Relaxed structures from a DFT study of amorphous Ta60Si15C25; melt-quenched

They can include metastable forms, forms that only their symmetry keeps from distorting, and reference structures, such as a clean host or a free molecule. Many lattices were held, and may come from another functional. Learned potentials proposed many of the starting structures, and made any amorphous part.

A cell of the glass (35 C, 21 Si and 84 Ta atoms), relaxed in PBEsol with its volume free:
140
Lattice="12.5457 0 0 0 12.5457 0 0 0 12.5457" pbc="T T T"
C 3.911 0.518 0.025
Ta 10.289 0.777 0.038
Ta 12.089 10.939 0.048
Ta 0.323 2.668 0.444
Si 6.462 5.156 0.373
Ta 1.811 6.891 0.421
Ta 11.807 5.383 0.516
Ta 1.905 0.087 0.724
Ta 6.796 7.547 0.662
Ta 3.58 2.451 0.92
Ta 7.324 2.794 0.929
Si 12.265 8.212 0.892
Ta 9.711 8.475 0.884
C 8.383 10.304 0.948
Ta 8.96 5.355 1.15
C 5.454 3.756 1.312
Ta 3.897 5.262 1.333
Si 4.777 9.994 1.311
Ta 7.809 12.423 1.259
Ta 2.086 9.641 1.381
C 0.378 6.424 1.915
C 0.67 11.219 1.937
Ta 4.955 12.542 1.946
C 9.821 0.882 2.067
Ta 10.627 3.048 2.175
Ta 12.022 0.354 2.355
Ta 4.384 7.671 2.373
Ta 7.063 9.572 2.446
Ta 9.787 11.146 2.426
C 0.111 2.408 2.595
Ta 0.977 4.413 2.644
C 3.021 3.718 2.809
Ta 11.035 6.71 2.848
Ta 6.466 5.401 2.853
Ta 2.091 1.726 3.045
Si 8.357 7.287 2.976
Ta 12.083 9.664 3.089
Si 6.896 1.337 3.268
Si 8.392 3.63 3.27
Ta 1.478 7.381 3.374
Ta 4.993 3.028 3.462
C 1.822 9.491 3.599
Ta 4.155 10.22 3.866
Ta 1.698 11.585 3.855
Ta 3.532 5.452 4.15
Ta 9.478 0.987 4.151
Ta 7.175 11.56 4.274
Si 11.217 4.708 4.389
C 9.436 11.482 4.498
Ta 4.391 0.414 4.653
Ta 12.187 2.259 4.688
Si 3.672 7.88 4.75
Ta 9.225 9.285 4.679
Si 0.962 5.333 4.991
Si 6.227 9.285 5.049
Si 7.101 4.244 5.148
Ta 6.303 6.772 5.228
C 11.526 9.458 5.209
Ta 9.103 6.134 5.275
Ta 11.607 11.582 5.273
C 4.666 2.267 5.541
Ta 2.435 3.052 5.454
Ta 11.726 7.341 5.516
Ta 1.237 9.211 5.706
Ta 9.492 3.312 5.767
Ta 6.868 1.682 5.961
C 7.611 10.21 5.983
C 1.159 11.235 6.013
C 4.355 6.477 6.075
Si 3.358 11.228 6.165
C 9.65 7.871 6.26
C 9.02 1.379 6.416
Ta 4.827 4.215 6.39
Ta 1.549 0.621 6.486
Ta 2.296 6.641 6.645
Ta 8.976 11.825 6.599
C 0.446 2.508 6.682
Ta 4.183 8.859 6.932
Ta 12.058 4.487 6.955
C 9.873 4.918 7.049
Ta 5.985 11.213 7.036
Ta 11.076 1.369 7.207
Ta 7.622 8.407 7.183
Ta 10.643 9.535 7.276
Ta 4.075 1.263 7.445
C 3.107 3.311 7.414
C 11.035 11.743 7.397
Ta 7.725 5.004 7.679
C 2.029 8.839 7.815
Ta 5.324 6.567 8.078
Ta 10.049 6.824 8.067
Ta 0.397 10.729 8.12
C 5.717 4.384 8.23
Ta 0.189 7.701 8.348
Si 7.577 0.499 8.357
Si 1.371 5.317 8.536
C 2.292 0.508 8.631
Ta 1.438 2.512 8.58
C 9.184 8.7 8.798
Ta 3.212 10.977 8.761
Ta 10.146 3.872 9.009
C 10.243 1.692 9.08
Ta 6.14 2.47 9.178
Ta 3.707 4.266 9.157
Ta 8.145 10.465 9.245
C 8.86 5.696 9.457
Ta 2.962 7.365 9.456
Ta 5.491 9.116 9.472
Ta 10.508 12.059 9.5
C 5.931 4.692 9.618
Si 5.609 11.834 9.646
Ta 10.885 9.043 10.187
Ta 3.674 1.15 10.334
Ta 7.953 7.62 10.253
C 3.471 9.363 10.264
C 12.18 10.794 10.269
Ta 11.856 1.939 10.442
Ta 1.066 12.378 10.449
Ta 8.718 1.916 10.496
Ta 0.182 4.575 10.611
Ta 1.373 9.434 10.725
Ta 7.805 4.522 10.829
Ta 5.428 6.313 10.896
Si 0.121 7.17 11.003
Ta 10.226 6.215 11.051
Si 8.185 12.213 11.128
Si 2.213 3.046 11.19
C 6.881 2.587 11.304
C 6.139 8.29 11.341
Si 3.011 5.422 11.384
Ta 5.03 3.592 11.555
Ta 3.81 11.094 11.62
Ta 5.963 0.747 11.867
Si 10.282 3.52 12.006
Ta 4.066 8.314 12.048
Ta 6.708 10.274 11.958
Si 9.595 10.64 11.983
C 1.749 10.903 12.114
C 8.639 6.947 12.237
C 12.455 0.608 12.342

A cell of the glass (35 C, 21 Si and 84 Ta atoms), relaxed in PBEsol with its volume free:
140
Lattice="12.548 0 0 0 12.548 0 0 0 12.548" pbc="T T T"
Si 1.213 1.484 0.082
Ta 4.392 4.252 0.081
Ta 6.828 2.434 0.223
C 2.702 2.838 0.362
Ta 7.024 7.91 0.449
Si 4.852 9.33 0.559
Ta 6.088 11.559 0.642
Ta 1.135 4.178 0.677
Si 1.697 8.252 0.722
Ta 10.572 9.22 0.65
Ta 9.386 6.293 0.843
C 1.911 6.25 0.896
Ta 4.05 6.999 1.011
Si 11.147 4.287 1.105
C 1.913 10.286 1.17
Ta 12.201 6.74 1.361
Ta 8.642 10.986 1.708
Ta 11.87 1.811 1.913
Ta 6.384 5.168 1.894
Si 11.325 11.436 2.009
Ta 1.361 12.246 1.956
Si 3.892 0.112 2.144
Ta 9.21 3.051 2.12
C 7.102 3.122 2.289
C 5.89 7.351 2.318
Si 8.852 8.419 2.363
C 10.946 8.18 2.531
Ta 3.459 9.888 2.54
Ta 7.373 0.949 2.63
Ta 2.388 2.406 2.589
Ta 0.393 9.493 2.645
C 6.8 11.418 2.643
Si 3.842 4.803 2.705
Ta 5.125 2.554 2.881
C 2.017 4.447 3.057
Ta 1.942 6.571 3.053
Ta 6.461 9.355 3.139
Ta 12.484 4.339 3.328
Ta 9.941 5.496 3.438
Ta 9.902 0.512 3.563
Ta 7.48 6.838 3.777
Si 5.219 11.752 3.773
C 1.664 0.756 3.973
Ta 4.572 7.099 3.974
Ta 10.218 9.86 3.958
Ta 12.012 7.289 4.12
Ta 7.584 3.757 4.341
Ta 12.369 11.886 4.369
Si 10.398 3.111 4.605
Si 2.566 8.688 4.62
Ta 2.6 11.466 4.632
Ta 7.647 11.586 4.612
Si 5.179 4.631 4.767
Si 6.208 1.374 4.973
Ta 0.556 2.205 5.093
C 8.48 5.581 5.142
C 6.085 8.012 5.23
Ta 3.472 1.556 5.356
Ta 4.879 9.886 5.405
Ta 2.469 4.321 5.748
C 0.977 10.814 5.791
Si 11.097 0.967 5.85
Ta 9.705 7.281 5.878
Ta 8.626 1.647 6.021
Ta 11.853 4.984 5.969
Ta 1.364 7.045 6.175
C 11.774 7.156 6.21
C 9.72 9.388 6.165
Ta 7.519 9.245 6.274
Ta 11.95 9.408 6.342
Ta 6.736 6.11 6.387
Ta 9.773 11.494 6.563
C 0.643 3.583 6.787
Ta 9.08 4.372 6.801
Ta 4.314 7.352 6.84
Si 3.848 11.97 6.836
C 3.724 2.965 7.008
Ta 2.39 9.729 6.996
Ta 6.052 3.01 7.066
Ta 6.612 0.037 7.19
C 2.625 5.846 7.359
Ta 0.33 12.196 7.363
Ta 11.366 2.63 7.781
C 0.761 8.489 7.758
C 8.744 0.29 7.914
Ta 1.693 2.241 7.922
C 11.07 4.811 7.936
C 11.328 10.915 7.961
Si 5.721 10.37 8.087
Si 8.948 6.697 8.244
C 5.581 6.338 8.329
Ta 11.606 7.011 8.345
Ta 4.012 4.671 8.384
Ta 4.047 1.347 8.53
Ta 9.887 9.312 8.493
Ta 0.703 4.719 8.724
C 6.121 1.504 8.76
Ta 6.898 8.122 8.811
Si 8.004 11.131 8.778
C 0.002 1.149 8.903
Ta 8.217 2.107 8.901
Ta 2.056 7.346 8.912
Ta 7.134 5.033 8.978
Si 4.226 8.672 8.951
Ta 0.434 10.066 9.206
Ta 10.587 0.126 9.316
Ta 3.411 11.158 9.309
Ta 9.835 4.441 9.621
C 10.245 2.296 9.696
C 0.436 6.466 9.982
Ta 5.611 3.083 10.236
Ta 1.48 0.32 10.256
Ta 5.944 0.011 10.447
C 3.75 0.436 10.57
Ta 2.595 3.027 10.645
C 3.912 4.701 10.559
Ta 5.042 6.502 10.571
Ta 12.203 2.459 10.68
C 7.695 3.228 10.666
C 1.867 10.772 10.713
Ta 9.174 7.315 10.759
Ta 5.645 9.745 10.781
Si 10.827 10.31 10.816
C 7.293 8.388 10.904
C 0.884 4.213 10.974
Ta 12.487 8.142 11.129
Ta 2.879 8.856 11.098
Ta 8.338 10.412 11.222
Ta 2.148 5.943 11.345
Ta 11.651 5.429 11.361
C 9.524 5.085 11.635
Ta 9.568 2.669 11.809
Ta 7.412 5.039 11.772
C 10.883 7.323 12.225
Ta 10.898 0.016 12.325
Si 8.264 0.318 12.315
Ta 0.426 10.588 12.281
Ta 3.344 11.362 12.271
Ta 4.184 1.391 12.524
C 5.739 6.112 12.52

A cell of the glass (35 C, 21 Si and 84 Ta atoms), relaxed in PBEsol with its volume free:
140
Lattice="12.5856 0 0 0 12.5856 0 0 0 12.5856" pbc="T T T"
Ta 4.633 9.844 0.016
Ta 3.626 5.074 0.308
C 8.772 6.847 0.339
C 3.993 1.067 0.643
Ta 5.633 2.763 0.626
Ta 9.821 3.21 0.608
Si 2.163 10.354 0.629
Ta 5.656 12.388 0.561
Ta 2.41 2.417 0.68
Ta 7.28 5.297 0.741
Ta 8.231 1.031 0.794
Si 0.996 0.221 0.88
Ta 7.867 10.476 0.973
C 6.39 8.877 1.073
Ta 12.5 3.648 1.237
Ta 11.107 0.456 1.53
Ta 10.255 5.865 1.615
Ta 4.986 7.314 1.574
C 3.96 3.542 1.797
Si 10.552 10.272 1.771
C 6.429 1.311 2.016
Si 2.033 6.526 2.014
Ta 12.357 8.232 2.041
Ta 3.341 11.985 2.001
Ta 8.004 7.834 2.226
C 9.517 1.834 2.354
C 6.641 6.216 2.513
Ta 2.651 9.017 2.708
Ta 0.552 11.11 2.708
Ta 5.606 9.944 2.753
Ta 4.455 1.765 2.936
Ta 0.614 1.481 3.08
Ta 2.349 4.154 3.058
Ta 5.379 4.596 3.079
Ta 7.659 2.61 3.165
Ta 12.484 5.73 3.295
Ta 10.609 3.371 3.394
Si 8.845 10.663 3.434
C 4.449 8.274 3.482
Ta 6.895 12.416 3.468
C 0.267 3.517 3.652
C 0.585 9.276 3.719
C 11.779 12.388 3.682
C 10.383 5.457 3.789
Ta 8.258 5.303 3.946
Ta 9.778 0.534 4.049
Si 2.346 12.576 4.221
Ta 6.06 7.287 4.317
Si 4.627 11.869 4.331
Ta 3.086 6.835 4.482
C 8.154 7.461 4.487
Ta 10.178 7.46 4.633
Ta 11.255 10.32 4.585
C 7.751 1.203 4.899
Ta 2.041 2.408 5.205
Ta 0.407 7.744 5.18
Ta 1.958 10.054 5.171
Ta 7.658 9.36 5.251
Ta 4.699 9.54 5.422
Si 1.14 4.997 5.482
Si 6.088 5.24 5.547
Si 4.438 1.687 5.555
Ta 0.281 12.351 5.744
Ta 11.944 2.47 5.767
Ta 6.558 2.841 5.774
Ta 11.014 5.006 5.823
Ta 3.696 4.457 5.869
Ta 9.218 2.359 6.119
C 11.314 8.696 6.077
C 2.844 8.159 6.174
Ta 6.353 0.015 6.515
Si 10.409 12.429 6.518
Ta 3.311 12.257 6.587
Ta 8.291 5.343 6.942
Ta 4.664 6.985 6.989
Ta 9.856 9.912 7.114
C 1.673 10.959 7.051
C 4.896 10.948 7.167
Si 1.343 1.486 7.372
Si 8.314 7.855 7.487
Ta 0.331 9.383 7.535
Ta 1.684 6.731 7.563
Ta 10.849 7.177 7.624
Si 5.809 4.601 7.832
Ta 0.867 3.903 7.9
Ta 3.289 9.512 7.857
Ta 3.825 2.362 8.01
Ta 6.499 9.794 8.012
C 9.395 1.959 8.285
Ta 11.543 1.345 8.439
Ta 7.276 2.417 8.415
Ta 10.236 3.984 8.396
Si 3.376 4.948 8.419
Ta 8.914 12.317 8.639
C 4.899 8.209 8.694
C 11.135 9.054 8.695
C 6.817 12.15 8.754
Ta 1.583 12.067 8.888
C 1.662 8.303 9.016
Ta 4.688 12.116 9.063
Ta 6.535 6.9 9.273
C 5.358 1.867 9.381
Si 12.173 5.682 9.404
Si 7.943 4.726 9.51
Ta 11.671 10.962 9.57
Si 1.454 1.981 9.741
Ta 9.325 9.041 9.802
C 7.168 8.797 9.855
C 10.613 0.131 9.968
Ta 3.388 7.058 9.958
Si 4.682 9.496 10.085
Ta 12.255 8.097 10.258
Ta 5.368 4.026 10.359
Ta 9.549 1.963 10.504
Ta 2.087 9.798 10.466
Ta 2.13 4.254 10.606
Ta 6.751 0.968 10.743
Ta 6.905 10.757 10.679
Ta 11.851 3.569 10.77
C 0.82 11.537 10.806
Ta 4.011 1.831 11.029
Ta 9.749 5.829 11.131
C 4.977 12.028 11.166
Ta 12.257 0.731 11.342
C 2.155 6.123 11.521
Si 5.468 6.339 11.631
Ta 9.743 11.655 11.634
Si 7.673 3.272 11.696
C 8.699 9.74 11.731
Ta 2.828 12.257 11.681
C 0.811 2.915 11.949
Ta 7.303 8.079 11.9
C 7.635 12.104 12.145
C 10.268 1.185 12.333
Ta 0.098 6.084 12.269
Ta 12.407 10.397 12.408
C 11.052 4.737 12.455
Ta 2.143 7.965 12.546
C 12.462 8.224 12.45
Ta 10.216 8.429 12.509
